Calculated properties

Within r2SCAN+rVV10, the tetragonal Sn(110)/cubic NaBr(100) interface is found to have a shortest interatomic distance across the interface of 3.44 Å and an interface dipole (ID) of 0.212 eV.
Within r2SCAN+rVV10 with HSE06 band edges, the cubic Pt(100)/tetragonal LiOH(001) interface (remark: this method failed a lab check: a barrier's change between two metals on one substrate) is found to have an electron injection barrier of 3.31 eV and a hole injection barrier of 2.88 eV.
Within r2SCAN+rVV10, the tetragonal RuO2(100)/cubic Pd(110) interface, fit 2 is found to have a work of separation of 2.02 J/m2, a shortest interatomic distance across the interface of 2.00 Å and a contact potential difference Φ(RuO2) − Φ(Pd) of 0.915 eV.
Within r2SCAN+rVV10, the hexagonal Ti(0001)/orthorhombic Ag2SO4(001) interface is found to have a shortest interatomic distance across the interface of 2.16 Å and an interface dipole (ID) of 0.182 eV.
orthorhombic LaScO3(001) grown on cubic InP(110) was studied in r2SCAN+rVV10 with HSE06 band edges, where its band offset VBM(LaScO3) − VBM(InP) equals -2.43 eV and its band offset CBM(LaScO3) − CBM(InP) equals 2.03 eV.
Within r2SCAN, the (201) surface of Y2InGe2 (P4/mbm) is found to have a surface energy σ of 0.9 J/m2.
F-43m GaP(110) on P63/mmc CuAlO2(10-10) was studied in r2SCAN+rVV10, where its work of separation equals 0.748 J/m2, its shortest interatomic distance across the interface equals 2.03 Å and its interface dipole (ID) equals 0.439 eV.
Within r2SCAN+rVV10, the cubic Co(100)/cubic Cu(100) interface, fit 2 is found to have a work of separation of 4.38 J/m2, a shortest interatomic distance across the interface of 2.53 Å and a contact potential difference Φ(Co) − Φ(Cu) of -0.143 eV.